DFT results

Crystal & Case & Method & Remark & Reactive adsorption energy from the gas (negative if exothermic) [eV] \\
\hline
O2 on Ru(0001) precovered with 0.25 ML O in hcp sites, (2×2) cell & coverage 0.99 per nm², reacted: split into 2 × O (on Ru), 1 O-O bond opened & vdW-DF2 & not checked against measurements; other products may be lower & -4.34 \\
SOCl2 adsorbed on bare Mo(110) & coverage 0.89 per nm², reacted: split into S (on Mo), O (on Mo) and 2 × Cl (on Mo), 1 S-O and 2 S-Cl bonds opened & vdW-DF2 & the same calculation in r2SCAN+rVV10 missed its lab check & -10.36 \\
AlMe2Cl on F-terminated Si(100)-(2×1) with one F per dimer atom & coverage 0.85 per nm², reacted: split into AlCH3FCl (with F from the surface, on F) and CH3 (on Si), 1 Al-C bond opened & HSE06-D3//r²SCAN+rVV10 & not checked against measurements; counts from the monomer, though the vapour can be largely dimers; other products may be lower & -2.24 \\
Br2 adsorbed on the clean Rh(111) surface & coverage 1.01 per nm², reacted: split into 2 × Br (on Rh), 1 Br-Br bond opened & RPBE & the same calculation in r2SCAN+rVV10 missed its lab check & -3.31 \\